Computed values

Crystal  Symmetry  System  Method  Remark  Result
Cd3HgZn2S6  P3m1, no. 156  N substitutional on S (site 5 of 6), on 1 of 18 sublattice sites  DD-r2SCANH  -  calculated electronic gap between occupied and empty levels 0.000 eV
InGa4N5  Cm, no. 8  neutral Ga vacancy (site 3 of 4), 30-atom host supercell  HSE06  -  calculated electronic gap between occupied and empty levels 0.543 eV; total spin moment per cell 3 μ_B; largest on-site spin moment 0.634 μ_B
CdSn7O8  Amm2, no. 38  Bi substitutional on Sn (site 5 of 5), 14.3% Bi-doped  HSE06+D3(BJ)  -  calculated electronic gap between occupied and empty levels 0.000 eV
Na3Ba3SbBi2  P31m  neutral Bi interstitial, 27-atom cell  PBEsol  -  calculated electronic gap between occupied and empty levels 0.000 eV
Cd3HgZn3Te7  R3m, no. 160  Al substitutional on Zn (site 1 of 3), on 1 of 9 sublattice sites  PBEsol  -  calculated electronic gap between occupied and empty levels 0.000 eV
LiHZnCO4  Pmn21  P substituting for O (site 3 of 4), 1 in 16  DD-RSH-CAM  -  calculated electronic gap between occupied and empty levels 4.268 eV; total spin moment per cell 1 μ_B; largest on-site spin moment 0.380 μ_B
Ca2AlGeAs  P-1, no. 2  neutral As vacancy, 30-atom host supercell  r2SCAN  -  calculated electronic gap between occupied and empty levels 0.000 eV
ZrGeSiN4  I212121, no. 24  Bi substitutional on Ge, on 1 of 4 sublattice sites  HSE06  -  calculated electronic gap between occupied and empty levels 0.000 eV
Rb2PdF2Cl2  Pmm2, no. 25  neutral Cl vacancy, 28-atom host supercell  HSE06  -  calculated electronic gap between occupied and empty levels 2.531 eV; total spin moment per cell 1 μ_B; largest on-site spin moment 0.687 μ_B
Pb6CdTe7  I4/mmm, no. 139  neutral Pb vacancy (site 3 of 3), 28-atom host supercell  HSE06  -  calculated electronic gap between occupied and empty levels 0.000 eV
SnGe5Si8  Imm2, no. 44  -  PBEsol  -  calculated electronic gap between occupied and empty levels 0.000 eV
InGa6As5Sb2  Imm2  neutral As vacancy (site 5 of 5), 28-atom cell  r2SCAN+rVV10+SOC  -  calculated electronic gap between occupied and empty levels 0.000 eV
open-framework Si (Si24)  Cmcm  Nb substituting for Si (site 2 of 3), 1 in 36  MS-B86bl  -  calculated electronic gap between occupied and empty levels 0.000 eV
andalusite (Al2SiO5)  -  C substitutional on O (site 4 of 4), on 1 of 20 sublattice sites  RS-DDH  -  calculated electronic gap between occupied and empty levels 4.369 eV
LaPd6In  P4/mmm  neutral Pd vacancy (next to 4 La and 8 Pd), 32-atom cell  HSE06  -  calculated electronic gap between occupied and empty levels 0.000 eV
ZrI2Cl  Amm2, no. 38  F substitutional on Cl, 25% F-doped  HISS  -  calculated electronic gap between occupied and empty levels 1.070 eV
chalcopyrite copper indium selenide  -  Pt substitutional on In, on 1 of 8 sublattice sites  rev-vdW-DF2  -  calculated electronic gap between occupied and empty levels 0.000 eV
In6Ga2As7Sb  Cm, no. 8  Ge substitutional on In (site 2 of 6), on 1 of 18 sublattice sites  PBEsol  -  calculated electronic gap between occupied and empty levels 0.000 eV
CaCr2O6  C2/m  -  HSE12  -  calculated electronic gap between occupied and empty levels 2.889 eV; largest on-site spin moment 1.194 μ_B
wurtzite ZnTe  P63mc  Fe substituting for Zn, 25% Fe  WC  doubtful: the moment doesn't fit the electron count, so bands are partly filled on this k-mesh  calculated electronic gap between occupied and empty levels 0.000 eV
K2Li2RhO4  C2/m, no. 12  -  HSE06  -  calculated electronic gap between occupied and empty levels 1.199 eV; largest on-site spin moment 0.636 μ_B
Ge4Si3C3  Cm, no. 8  -  optB86b-vdW  -  calculated electronic gap between occupied and empty levels 0.000 eV
SrTaF7  P21/m  Se substituting for F (site 3 of 5), 1 in 28  HSE06  -  calculated electronic gap between occupied and empty levels 2.484 eV; total spin moment per cell 1 μ_B; largest on-site spin moment 0.581 μ_B
C6NH6Br3  P21/m, no. 11  neutral H vacancy (site 3 of 5), 32-atom host supercell  rev-vdW-DF2  -  calculated electronic gap between occupied and empty levels 1.304 eV